Formula  Space group  System  Theory  Remark  Result
amorphous HfO2 film surface with an areal OH density of 6.7/nm²  -  reaction [C2H3O2]* + Ru(tmm)(CO)3 → [C2H3O2]Ru(tmm)(CO)2* + CO (Ru(tmm)(CO)3 = tricarbonyl(trimethylenemethane)ruthenium) at a full inhibitor layer of acetic acid (bound by AcOH + OH* → C2H3O2* + H2O; 6.7 per nm²), less one molecule per cell,, 1.19 nm² supercell, gas pressure 10 Pa  transition-state theory on rev-vdW-DF2//r2SCAN+rVV10  not checked against measurements; an unconfirmed saddle; one patch of a glass that a learned potential made; with estimated vibrations  Arrhenius activation energy for reaction from the adsorbed state (250 °C) 1.77 eV; log10 of the forward rate constant from the adsorbed state (s⁻¹) at 250 °C -3.8; base-10 logarithm of the reverse rate coefficient in s⁻¹ at 250 °C 6.2; base-10 logarithm of the reactive sticking coefficient, 250 °C -17.9
a-In–Ga–Zn–O with cation ratio In:Ga:Zn = 2:2:1  -  Ga atom (bonded to 4 O; 3.14 Å from the defect) at interstitial H (charge +1; as a hydroxyl; nearest metals Ga at 2.4 Å, Ga at 2.4 Å, In at 2.9 Å, In at 3.1 Å and Ga at 3.1 Å)  r²SCAN  such values missed their lab check; a learned potential made the glass  ⁷¹Ga NMR quadrupolar coupling parameter C_Q 18.2 MHz; EFG asymmetry parameter η 0.77
amorphous In-Ga oxide (In:Ga = 1:1)  -  O atom (bonded to 1 In and 2 Ga at 1.81 to 2.19 Å), defect-free, quenched sample 3  LAK on r2SCAN geometries  such values missed their lab check; a learned potential made the glass  NQCC C_Q for ¹⁷O 4.82 MHz
reaction of Si(OH)F2-OH with HF in water that breaks the Si-O bond  -  3 extra explicit H2O, [etchant] = 1 M, associative pathway  ωB97M-V/SMD//B3LYP-D4  this method missed its lab check; the vibrations don't confirm a saddle  electronic energy of TS3 (Si-O bond cleavage) relative to the separated reactants -37.9 kJ mol⁻¹
polar orthorhombic (space group No. 29) Hf0.5Zr0.5O2 co-substituted with Y (12.5% of cation sites) and Ce (6.25% of cation sites) plus compensating O-site vacancies (3.12% of O sites)  -  zero stress, single Hf13Zr13Y4Ce2O62 SQS, single domain, axis 1 ∥ long axis, axis 3 ∥ P (fluorite reference)  r2SCAN+rVV10  not checked against measurements; the polar phase is strongly distorted; a more distorted form of the stress-free polar phase is lower  piezoelectric coefficient e31 0.26 C/m2; piezoelectric coefficient e32 -0.44 C/m2; piezoelectric coefficient e15 0.14 C/m2; piezoelectric coefficient e24 0.83 C/m2
near-interface oxygen vacancy in a-HfO2/a-InGaZn4O7  -  6.7 Å into the amorphous InGaZn4O7 from interface 1, total charge +2, reaction: H in the O vacancy + H on a nearby anion → the vacancy + H2  HSE06  one path at one site in one model; the reactants have a lower arrangement; not checked against measurements  barrier for the forward reaction 0.55 eV; energy change of the reaction (products minus reactants) 0.15 eV
initially bare Ru(0001), after adsorbing 15.9 O per nm²  -  reaction O(g) → O(surface), 0.76 nm² cell  RPBE//r2SCAN+rVV10  r2SCAN+rVV10 missed its lab check  integral reaction energy at this coverage, averaged from zero coverage -4.67 eV
amorphous SiO_x network with stoichiometry x = 1.5 (represented by Si44O66)  -  reaction Si-O + H2O → Si-OH + H-O of one molecule with one Si-O bond, at one Si–O bond (1.65 Å) chosen for its low-lying transition state, where the attacked Si has 3 O and 1 Si neighbors and the leaving O has 2 Si neighbors and a bond angle of 121°  r2SCAN+rVV10  this method missed its lab check on reaction energies; the glass is a bond-switching model  reaction energy ΔE referenced to the isolated molecule and the bare glass, negative if favorable -0.22 eV
oxygen vacancy in amorphous In–Zn–O (In:Zn = 1:5)  -  averaged over sites  DD-PBE0  a learned potential made the glass; not checked against measurements; only 5 of 24 sites gave a value; in r2SCAN it would probably ionise first at most sites; a larger cell would probably lower r2SCAN's barrier at most sites  lowest single-step vacancy migration energy, charge state 0 1.32 eV
amorphous Al2O3 film surface with an areal OH density of 7.2/nm²  -  reaction MoCl5 → MoCl4* + Cl* at a full inhibitor layer of butanoic acid (bound by nPrCOOH + OH* → C4H7O2* + H2O; 4.5 per nm²), 1.11 nm² supercell, gas pressure 10 Pa  transition-state theory on optB88-vdW//r2SCAN+rVV10  not checked against measurements; from a constrained structure, not a true saddle; one patch of a glass that a learned potential made; the final products' energy is unknown; the slab has a lower form; with estimated vibrations  log10(net TOF / s⁻¹) at 250 °C, without competing reactions -27.3; log10(net TOF / s⁻¹) at 400 °C, without competing reactions -21.7; log10(net TOF / s⁻¹) at 550 °C, without competing reactions -18.2
(100) silicon with a 2×1 dimer reconstruction and every dimer atom singly F-terminated  -  etch step (*Si)2SnF2 + HF(g) → (*Si)SnF3 + *SiH (HF breaking the Sn-Si back bond; once the site has reacted with 1 F2; Sn in place of the reacting Si atom), simulation box with 1.18 nm² in-plane area  HSE06-D3(BJ)//r2SCAN+rVV10  its k-points omit Γ, so the gap may be too wide  computed band gap of the thin slab before the reaction step, including surface states 1.85 eV; slab valence band maximum (VBM) including surface states, relative to vacuum, before reaction -7.28 eV; energy of the lowest unoccupied state of the initial slab, referenced to vacuum -5.43 eV; computed transition-state bandgap of the thin slab with surface states 1.65 eV; computed HOMO–LUMO gap of the thin slab with the reaction products adsorbed, including surface states 2.02 eV
amorphous-phase Ta2O5  -  reaction Ta-O + H2O → Ta-OH + H-O of one molecule with one Ta-O bond, one representative bond, d(Ta–O) = 2.07 Å, forming ∠Ta–O–Ta = 106° and 106°, attacked Ta bound to 6 O, leaving O to 3 Ta  PBE0-D3(BJ) on r2SCAN+rVV10 geometries  barely checked against measurements; a learned potential made the glass; other bonds change too; probably about 0.2 eV too low, to judge by coupled cluster on molecules; the search is unsure in glasses with a metal; the attacked bond doesn't fully break  ETS (vs. free gas + empty glass) 1.18 eV; energy barrier relative to the most stable pre-reaction complex at the bond 0.94 eV
AlSb  F-43m  antiphase boundary on (110), under 2% tensile biaxial strain in the plane  r²SCAN  not checked against measurements  fault energy per unit area 412 mJ/m²
gas-phase ion-pair formation e⁻ + Pd(PMe3) → Pd⁻ + PMe3⁺ + e⁻  -  -  ωB97M-V//ωB97X-D3(BJ)  not checked against measurements  0 K thermochemical limit for the reaction 9.32 eV
SiH2Cl2 + CH3OH → SiHCl2OCH3 + H2 (gas-phase protonolysis)  -  -  ωB97X-D3(BJ)  -  new Si–O bond length in the first product 1.62 Å; Mayer bond order (MBO) of the newly formed Si–O bond in the first product 1.26; Si Hirshfeld charge (first product) 0.41 e; bond length d_H-H (new bond in product 2) 0.76 Å; bond order (Mayer) of the H-H bond created in the second product 1.00
gaseous Cu(OMe)2  -  name: dimethoxocopper  B2GP-PLYP-D3(BJ)//ωB97X-D3(BJ)  not checked against measurements; a ground state's spin is unsure  IE_ad 8.16 eV
gaseous Ru(OAc)2⁻  -  doublet, anion of: bis(acetato)ruthenium  PBE0-D3(BJ)//ωB97X-D3(BJ)  -  electronic energy of the S = 3/2 state relative to the S = 1/2 state 0.05 eV
the reaction PH* → H* + P* on Si-terminated PtSi(011) (axes b < a < c)  -  -  rev-vdW-DF2  -  phosphorus-hydrogen distance in the activated complex (bond being broken) 1.99 Å; imaginary frequency of the transition state (magnitude, rigid slab) 764 cm⁻¹; Bader charge on the adsorbate in the transition state (net) -0.83 e; ZPE correction to Ea,fwd -0.08 eV
amorphous SiO2 with 4.1 OH per nm²  -  reaction C4H10O3P* + H* → C4H10 + HO3P* at a full inhibitor layer of butylphosphonic acid (bound by BuPO3H2 + OH* → PC4H10O3* + H2O; 3.4 per nm²), 1.45 nm² cell  optB88-vdW//r2SCAN+rVV10  r2SCAN+rVV10 missed its lab check on layers' densities and losses; one patch of a glass that a learned potential made; the slab has a lower form  activation energy Ea 3.11 eV
rutile GeO2  No. 136  (As_Ge + H_i) complex, q = 0  r²SCAN  such values missed their lab check  initial-state chemical shift of the oxygen 1s binding energy for one atom 1.2 Å from the centre of the defect, referenced to the perfect lattice 0.82 eV; initial-state chemical shift of the oxygen 1s binding energy for one atom 1.8 Å from the centre of the defect, referenced to the perfect lattice -0.32 eV; initial-state chemical shift of the oxygen 1s binding energy for one atom 2.2 Å from the centre of the defect, referenced to the perfect lattice -0.55 eV; initial-state chemical shift of the germanium 2p binding energy for one atom 2.4 Å from the centre of the defect, referenced to the perfect lattice 0.03 eV; initial-state chemical shift of the oxygen 1s binding energy for one atom 2.5 Å from the centre of the defect, referenced to the perfect lattice -0.27 eV; initial-state O 1s ΔBE referenced to the defect-free host (1 atom, distance to defect center 2.6 Å, algebraic minimum over 2 nonequivalent sites at that distance) -0.05 eV
NiAl  Pm-3m  Si migration by the vacancy mechanism, on Al's site, paired with a vacancy of Al, rich limits set by the pure elements or spontaneous vacancies, ignoring other compounds  RPBE on r2SCAN geometries  the same calculation in r2SCAN missed its lab check; an upper bound; diffusion in real samples may be far faster  activation energy of diffusion with equilibrium vacancies, Ni-rich 2.39 eV; activation energy of diffusion with equilibrium vacancies, Al-rich 3.43 eV
amorphous indium-gallium oxide (1:5 In:Ga)  -  Ga atom (neighbours O at 1.86, 1.86, 1.96, 2.01 and 2.02 Å; nearest metal Ga at 2.81 Å; 2.97 Å from the defect) at interstitial H (charge +1; as a hydroxyl; nearest metals Ga at 2.4 Å, Ga at 2.5 Å, In at 2.7 Å, Ga at 2.8 Å and Ga at 3.0 Å)  HSE06 ΔSCF on r2SCAN geometries  not checked against measurements; a learned potential made the glass; without the cell's charged background, about 0.2 eV higher per unit of positive charge  Ga 2p XPS binding energy shift vs. the mean over Ga atoms in the defect-free film -0.17 eV
Ta  No. 229  free-standing 2.98 nm thick (100) film, thickness 18 ML, temperature 300 K, current direction [011]  PBEsol + non-self-consistent spin-orbit coupling on rescaled r2SCAN geometries  not checked against measurements  ballistic electrical conductance per unit width with a rigid -0.2 eV shift of the Fermi level 58.6 G₀/nm; ballistic electrical conductance per unit width with a rigid -0.1 eV shift of the Fermi level 54.9 G₀/nm; ballistic electrical conductance per unit width with a rigid +0.1 eV shift of the Fermi level 46.1 G₀/nm; ballistic electrical conductance per unit width with a rigid +0.2 eV shift of the Fermi level 43.6 G₀/nm
loss of the last ligand from Al(N(CH3)2)* to form Al* and N(CH3)2* on Mo(321)  -  -  optB88-vdW//rev-vdW-DF2  the same calculation in rev-vdW-DF2 missed its lab check  activation energy (Ea) relative to the adsorbed reactant state 0.51 eV